Computed values

Within r²SCAN, Zn2AlO2N in Cmc21 is found to have a refractive index na (E ∥ a) of 2.025, an index of refraction for b-polarized light of 2.025 and a refractive index for light polarized along the c axis of 2.043.

Within r²SCAN, K3LiP2O7 in C2221 is found to have a refractive index na (E ∥ a) of 1.530, an index of refraction for b-polarized light of 1.519 and a refractive index for light polarized along the c axis of 1.530.

Within r²SCAN, GaAl4P5 in Imm2 is found to have a refractive index na (E ∥ a) of 2.780, an index of refraction for b-polarized light of 2.775 and a refractive index for light polarized along the c axis of 2.776.

Y3CuGeS7 in P63 was studied in r²SCAN, where its refractive index for light polarized perpendicular to the c axis equals 2.670 and its refractive index for light polarized along the c axis equals 2.631.

Zn2TiO4 in P4322 was studied in r²SCAN, where its refractive index for light polarized perpendicular to the c axis equals 2.202 and its refractive index for light polarized along the c axis equals 2.211. Experiment gives Zn2TiO4 (Fd-3m) a refractive index of 2.17 (at 589 nm).

CdSb2 in Pna21 was studied in r²SCAN, where its refractive index na (E ∥ a) equals 3.395, its index of refraction for b-polarized light equals 3.486 and its refractive index for light polarized along the c axis equals 3.532.

KHTeOF4 in P21 was studied in r²SCAN, where its refractive index n for polarisation along θ = 25° from z, φ = 180° from x equals 1.460, its index of refraction for b-polarized light equals 1.511 and its refractive index n for polarisation along θ = 65° from z, φ = 0° from x equals 1.522.

zinc carbodiimide in I-42d was studied in r²SCAN, where its refractive index for light polarized perpendicular to the c axis equals 1.702 and its refractive index for light polarized along the c axis equals 2.148.